* PbCdCa (space group P-62m), cell and coordinates from the r²SCAN meta-GGA: DFT-r2SCAN ballistic conductance per area (across the (0001) plane) 0.106 ×10¹⁵ S/m², ballistic conductance per area (across the (10-10) plane) 0.133 ×10¹⁵ S/m², ballistic conductance per area (across the (11-20) plane) 0.132 ×10¹⁵ S/m², ballistic conductance per area (across the (10-11) plane) 0.124 ×10¹⁵ S/m²
* L12 Sn3La (space group Pm-3m): DFT-r2SCAN (remark: not checked against measurements; the lattice has imaginary phonons at 295 K in one or more functionals) share of the Fermi surface area (open sheets) 84 %, share of the Fermi surface area (closed hole pockets) 7 %, share of the Fermi surface area (closed electron pockets) 8 %
* Ru(dmbd) adsorbed on Ru(10-11), dmbd: 2,3-dimethylbutadiene: r2SCAN+rVV10//rev-vdW-DF2 (remark: the same calculation in rev-vdW-DF2 missed its lab check) formation energy (against Ru(s), CH4(g) and H2(g)) 4.44 eV
* InGaZnO4 (amorphous), In atom (neighbours O at 2.09, 2.10, 2.14 and 2.45 Å; H at 1.79 Å; nearest metal Ga at 3.14 Å; 1.79 Å from the defect) at interstitial H (charge -1; as H on metal; nearest metals In at 1.8 Å, Zn at 2.0 Å, Ga at 2.9 Å, Ga at 3.0 Å and Ga at 3.2 Å): DFT-r2SCAN (remark: not checked against measurements; a learned potential made the glass; usually not the lowest form at this charge; includes a lasting rearrangement of the glass; without the cell's charged background, about 0.2 eV higher per unit of positive charge; with the core hole its sign may differ) initial-state In 1s binding-energy shift (relative to its element's mean in the defect-free film) 0.04 eV, initial-state In 1s binding-energy shift (relative to the same atom without the defect) 0.11 eV
* CHCHCHCCHCHO_ads on iridium (111): rev-vdW-DF2 shortest bond from adsorbate C to surface Ir 2.02 Å, shortest bond from adsorbate O to surface Ir 2.11 Å, longest C-C bond length within the adsorbate 1.49 Å, C-O bond length within the adsorbate 1.26 Å
* zinc–oxygen bond breaking in Zn(OH)(H2O)2–OGa(OH)2(H2O) on reaction with H3PO4 in water (cluster model of an oxide of indium, gallium, zinc or tin, for example IGZO or ITO), 1 M etchant, 3 more waters treated explicitly, bond from the metal to the incoming group forms first: LC-ωPBE-D3(BJ)/SMD//B3LYP-D4 (remark: this method missed its lab check; the change with temperature is unreliable; the metal has fewer neighbors than in many solids, so may react far more easily than its film; the metal may hold too few waters; ωB97M-V's barriers on metals are below measured ones; forms with a further bridge, which can be much lower, were left out) log10 of the Eyring rate per bond in s⁻¹ (80 °C, 1 mol/L of etchant) 10.9, log10 of the Eyring rate per bond in s⁻¹ (160 °C, 1 mol/L of etchant) 11.2
* the gas-phase dissociation ZnCl2(NMe3)⁺ (in loosely held pieces) → ZnCl2 + NMe3⁺: ωB97M-V//ωB97X-D3(BJ) (remark: not checked against measurements) dissociation energy at 0 K 0.29 eV
* initially bare GaN(10-10), after replacing 4.1 N per nm² by 3 Cl each, reaction N(surface) + 3/2 Cl2(g) → 3 Cl(surface) + 1/2 N2(g), 0.99 nm² cell: HSE06//r2SCAN+rVV10 (remark: not checked against measurements; a rebuilt layer, which a real surface needn't reach) mean reaction energy (from zero up to this coverage) -5.00 eV
* gaseous MnMe, name: methylmanganese: ωB97M-V//ωB97X-D3(BJ) (remark: a ground state's spin is unsure) vertical ionization energy 6.67 eV
* gas-phase dissociative electron attachment e⁻ + SiCl(NMe2)3 → SiCl(NMe2)2⁻ + NMe2: r2SCAN-D4//ωB97X-D3(BJ) (remark: not checked against measurements) thermochemical threshold energy at 0 K 2.36 eV
* gas-phase reaction AlH2(dmap) → AlH(CH3N(CH3)CH2CH(CH2)O) + H2, dmap: 1-dimethylamino-2-propoxide: CCSD(T)//PBE0-D3(BJ) (remark: not checked against measurements) reaction enthalpy at 298 K 132.6 kJ/mol
* W/o-Hf0.5Zr0.5O2/W stack in short circuit ((001)-oriented Pca2_1 film, (110)-oriented metal), 8 cation planes thick, ordered alloy, bcc W strained to fit the film, abrupt single-domain model, polarization counted from cubic fluorite, with 1/2 O removed for each outermost cation at its top interface, polarized toward the top interface: TASK on r2SCAN+rVV10 geometries (remark: the same calculation in HSE06 missed its lab check) electron barrier (interface that the polarization points away from) 1.84 eV, electron barrier (interface that the polarization points toward) 1.31 eV, hole barrier (interface that the polarization points away from) 3.51 eV, hole barrier (interface that the polarization points toward) 4.03 eV
* polar orthorhombic (Pca21) Hf0.5Zr0.5O2 with uncompensated vacancies on 3.12% of the O sites, (001) film at +2% biaxial strain, one quasi-random Hf16Zr16O62 cell: DFT (LDA) (remark: not checked against measurements) lattice constant a 5.299 Å, lattice constant b 5.098 Å, lattice constant c 4.922 Å
* amorphous oxide of Ga and Zn in the atomic ratio 1:5, Ga atom (neighbours O at 1.84, 1.90, 1.93, 1.93 and 2.18 Å; nearest metal Ga at 2.86 Å; 3.8 Å from the defect) at an O vacancy (charge +1; the missing O was bonded to 1 Ga and 3 Zn; nearest metals Ga at 1.7 Å, Zn at 1.9 Å, Zn at 2.5 Å, Zn at 2.7 Å and Ga at 3.2 Å): DFT-r2SCAN (remark: not checked against measurements; a learned potential made the glass; this method's Ga and In couplings were 30 to 70% too small in two measured radicals; the isotropic part lacks core polarization; this form is never the stable one in HSE06) isotropic ⁶⁹Ga hyperfine coupling 25.8 MHz, principal ⁶⁹Ga hyperfine value (smallest in size) 23.3 MHz, principal ⁶⁹Ga hyperfine value (middle in size) 23.4 MHz, principal ⁶⁹Ga hyperfine value (largest in size) 30.7 MHz
* the gas-phase ion-pair formation e⁻ + SnMe(NMe2)3 → Sn(NMe2)3⁺ + CH3⁻ + e⁻: r2SCAN-D4//ωB97X-D3(BJ) (remark: not checked against measurements) thermochemical threshold energy at 0 K 8.83 eV
* amorphous InGaZnO_x (In/Ga/Zn molar ratio 1/2/1), In atom (with a share of the trapped electrons; neighbours O at 2.08, 2.17, 2.34 and 2.34 Å; nearest metal In at 2.73 Å; 3.35 Å from the defect) at an O vacancy holding one H (charge -1; as H on metal; the missing O was bonded to 1 Ga and 3 Zn; nearest metals Zn at 1.7 Å, Zn at 1.8 Å, Zn at 2.3 Å, Ga at 2.8 Å and In at 3.5 Å): LAK on r2SCAN geometries (remark: such values missed their lab check, which had only other elements; a learned potential made the glass; metals trap two of the electrons, and in HSE06 such forms are almost never as stable as charge +1) quadrupole coupling C_Q of ¹¹⁵In -329 MHz, field-gradient asymmetry η 0.47
* SiI3CH2CHCH2 adsorbed on δ-Ni2Si(100) (b < a < c setting) with Ni termination: r2SCAN+rVV10//rev-vdW-DF2 (remark: the same calculation in rev-vdW-DF2 missed its lab check; some starts fell apart, so it may be short-lived) adsorption energy (negative if bound) -2.69 eV, formation energy (against CH4(g), SiH4(g), HI(g) and H2(g)) -1.62 eV
* RuO3 adsorbed on an aluminum-terminated RuAl(100) slab precovered with 16.7 oxygen atoms per nm², lateral cell area: 1.07 nm²: rev-vdW-DF2 (remark: this method missed its lab check on clean surfaces; the surface itself rearranges; the layer rearranges into a lower form than its reference; an adsorbed state may be short-lived; the layer has a lower arrangement that the search missed) adsorption energy (negative if bound) -2.90 eV, change in adsorption energy from the clean surface (positive if weaker) 3.68 eV
* 4H-SiC (space group P63mc), Br on C's site, on the 2b site with 4 Si neighbours at a mean 1.88 Å: DFT-HSE06 zero phonon line (hole capture at charge +2) 1.79 eV, relaxation energy (hole capture at charge +2) 0.44 eV, mean phonon energy (hole capture at charge +2) 73 meV, lower bound on the Huang Rhys factor (hole capture at charge +2) 6.1, classical barrier to nonradiative capture (hole capture at charge +2) 1.02 eV, emission peak if radiative (hole capture at charge +2) 1.35 eV
* GaMe3 adsorbed on fluorinated α-Al2O3(0001), with 15.3 bridging F per nm², molecular adsorbate, areal density 0.73 nm⁻²: HSE06-D3//r2SCAN+rVV10 (remark: not checked against measurements) adsorption energy (negative if bound) -0.49 eV
* TaH2(ads) → TaH(ads) + H(ads) on ε-TaN(10-11) (N termination): rev-vdW-DF2 (remark: this method puts whole depositions too far uphill) reaction energy (each species adsorbed separately) 0.02 eV
* amorphous Si3N4 with 4.3 NH2 and 4.3 NH per nm², carrying the product of Mo(PhEt)2 → Mo(PhEt)* + PhEt, reaction Mo(PhEt)* + H2 → MoH(PhEt·H)*, slab cell with a surface area of 1.16 nm²: rev-vdW-DF2//r2SCAN+rVV10 (remark: not checked against measurements; its edge-sharing tetrahedra may be unusually reactive; one patch of a glass that a learned potential made; other bonds change too; the path runs on past a lower product; the precursor's own reaction is doubtful; the reference surface relaxed to a lower form; the slab has a lower form) reaction energy (from the separated reactants to the adsorbed products) 0.56 eV
* gas-phase dissociative ionization e⁻ + Ni(CO)3(NCMe) → Ni(CO)2(NCMe)⁺ + CO + 2 e⁻, NCMe: acetonitrile: B2GP-PLYP-D3(BJ)//ωB97X-D3(BJ) (remark: not checked against measurements; the double hybrid and the other functionals disagree) thermochemical threshold energy at 0 K 9.70 eV
* CF3* → CF2* + F* on Rh(111): rev-vdW-DF2 C-F distance in the transition state (breaking bond) 1.94 Å, magnitude of the transition state's imaginary frequency (rigid slab) 244 cm-1, net Bader charge on the adsorbate in the transition state -0.51 e, zero-point correction to the forward barrier -0.04 eV
* the gas-phase dissociative ionization e⁻ + ZnMe(NHtBu) → Zn(NHtBu)⁺ + CH3 + 2 e⁻: PBE0-D3(BJ)//ωB97X-D3(BJ) (remark: not checked against measurements) thermochemical threshold energy at 0 K 10.47 eV
* 2×1 reconstruction of the clean Ge(001) surface, reaction GeH4(g) → GeH3* + H* (dissociative adsorption) at the two atoms of one dimer (bare Ge and bare Ge), lateral cell area of 2.56 nm²: rev-vdW-DF2//r2SCAN+rVV10 (remark: not checked against measurements) adsorption energy before reaction (negative if bound) -0.31 eV, reaction energy (from the separated reactants to the product) -1.27 eV
* anatase cell of 8 TiO2 units with 1 Sc and 1 Sb occupying Ti positions, lowest-energy configuration found, zero stress: HSE06 on r2SCAN+rVV10 geometries (remark: the same calculation in r2SCAN+rVV10 missed its lab check; these methods wrongly put other TiO2 phases below rutile) energy relative to the rutile phase -37.7 meV per formula unit
* gaseous CoClBr⁺, quintet, cation of: bromochlorocobalt: r2SCAN-D4//ωB97X-D3(BJ) (remark: the triplet is spin-contaminated, so the true gap may differ much) electronic energy of the triplet relative to the quintet 0.98 eV
* amorphous In-Zn oxide (In:Zn = 1:2), In atom (bonded to 5 O; 3.88 Å from the defect) at an O vacancy (charge +2; the missing O was bonded to 3 In and 1 Zn; nearest metals In at 2.3 Å, Zn at 2.5 Å, In at 2.7 Å, In at 3.2 Å and In at 3.3 Å): DFT-r2SCAN (remark: such values missed their lab check, which had only other elements; a learned potential made the glass) quadrupole coupling C_Q of ¹¹⁵In 171 MHz, field-gradient asymmetry η 0.82
* gas-phase dissociative ionization e⁻ + SiH2(iBu) → SiH2⁺ + iBu + 2 e⁻: CCSD(T)//ωB97X-D3(BJ) (remark: not checked against measurements) thermochemical threshold energy at 0 K 11.72 eV
* gaseous methoxo(methyl)bis(methylcyclopentadienyl)hafnium (Hf(MeCp)2Me(OMe)), Hf atom (bonded to O and 11 C), isolated molecule: r2SCAN ΔSCF on r2SCAN+rVV10 geometries (remark: its lab check passed, but lacked some of these elements; its calibration, in a metal, may not carry over; less sure for a transition metal in a compound) core-level Hf 4f7/2 binding energy (from the vacuum level, calibrated to one measured line) 20.83 eV
* loss of one Br atom from adsorbed SiBrCl2 to the surface, forming SiCl2* and Br*, on Si-terminated MoSi2(112) in the tetragonal phase: r2SCAN+rVV10//rev-vdW-DF2 (remark: not checked against measurements) reaction energy (each species adsorbed separately) -0.40 eV